{"compound": "Sc₇ZrO₄", "space_group": "P1", "method": "DFT-r2SCAN", "magnetic moment [μB/atom]": 0.00}
{"compound": "Cs₃Ti₂O₂Br₇", "space_group": "Cmcm", "method": "DFT-r2SCAN", "density [g/cm³]": 3.84, "energy above competing phases [meV/atom]": 44, "cohesive energy [eV/atom]": 3.97}
{"compound": "CuPO₃", "space_group": "P2₁2₁2₁", "method": "DFT-r2SCAN", "bulk modulus [GPa]": 13}
{"compound": "RbGa5SnP6", "space_group": "P3m1", "system": "temperature: 300", "method": "Boltzmann equation in the hybrid HSE06", "mean lattice thermal conductivity at 300 K by the Boltzmann equation in HSE06 [W/(m K)]": 10.45, "lattice thermal conductivity in HSE06 at 300 K in the worst direction [W/(m K)]": 2.31, "ratio of the lattice thermal conductivity in HSE06 at 300 K in the best direction to that in the worst": 6.3, "mean width of the phonons, as a share of their frequency, in HSE06 at 300 K [%]": 0.7, "share of the lattice thermal conductivity that is tunnelling between modes at 300 K by the Boltzmann equation in HSE06 [%]": 0.68}
{"compound": "Ca₂SnO₄", "space_group": "Pbam", "method": "DFT-HSE06", "lattice thermal conductivity in its best direction at 300 K by the Boltzmann equation in HSE06 [W/(m K)]": 15.85}
{"compound": "Li₂AgSb", "space_group": "F4̄3m", "method": "DFT-r2SCAN", "magnetic moment [μB/atom]": 0.00}
{"compound": "Y₂S₃", "space_group": "Fddd", "expt.": "Y2S3 (P21/m): cohesive energy 5.91 eV per atom (heats of formation); Y2S3 (monoclinic, P21/m): density 3.91 g/cm³", "method": "r2SCAN+rVV10", "density [g/cm³]": 3.54, "energy above competing phases [meV/atom]": 28, "cohesive energy [eV/atom]": 5.98}
{"compound": "Nb₂VMoSe₆", "space_group": "P6₃22", "method": "DFT-r2SCAN", "theoretical band gap [eV]": 0.30}
{"compound": "Ru₂Si", "space_group": "Fm3̄m", "system": "(100) facet", "method": "DFT-r2SCAN", "work function [eV]": 4.70}
{"compound": "LiGaGeSi2As2", "space_group": "R3m", "system": "temperature: 300", "method": "Boltzmann equation in PET-MAD, on a structure that the potential relaxed and DFT didn't", "mean lattice thermal conductivity at 300 K by the Boltzmann equation in a learned potential [W/(m K)]": 18.34, "lattice thermal conductivity in its best direction at 300 K by the Boltzmann equation in a learned potential [W/(m K)]": 24.84, "lattice thermal conductivity in its worst direction at 300 K by the Boltzmann equation in a learned potential [W/(m K)]": 5.33, "ratio of the best direction's lattice thermal conductivity to the worst's at 300 K by the Boltzmann equation in a learned potential": 4.66, "mean lattice thermal conductivity with one isotope of each element at 300 K by the Boltzmann equation in a learned potential [W/(m K)]": 19.19, "mean width of the phonons, as a share of their frequency, at 300 K by the Boltzmann equation in a learned potential [%]": 0.83}
{"compound": "MoSiC₂", "space_group": "R3m", "method": "DFT-r2SCAN", "volume [Å³/atom]": 10.3}
{"compound": "In₇Se₂S₇", "space_group": "C2/m", "method": "r2SCAN+rVV10", "shear modulus [GPa]": 30, "Young's modulus [GPa]": 76}
{"compound": "KLaNi₄P₄", "space_group": "P4/nmm", "method": "DFT-r2SCAN", "volume [Å³/atom]": 17.3}
{"compound": "Ni₃B₇O₁₃I", "space_group": "R3c", "method": "r2SCAN+U", "shear modulus [GPa]": 107, "Young's modulus [GPa]": 259}
{"compound": "β-brass (CuZn)", "method": "first-order quasi-harmonic phonons in HSE06 (with r2SCAN's k-mesh correction)", "share of the positive part of the expansion at 300 K that modes with a negative Grüneisen parameter cancel, by HSE06 [%]": 0.00}
{"compound": "Al₂S₃", "space_group": "Pnma", "expt.": "Al2S3 (P61): cohesive energy 4.59 eV per atom (heats of formation); Al2S3 (hexagonal, P63mc): density 2.37 g/cm³", "method": "DFT-r2SCAN", "density [g/cm³]": 2.41, "energy above competing phases [meV/atom]": -77, "cohesive energy [eV/atom]": 4.46}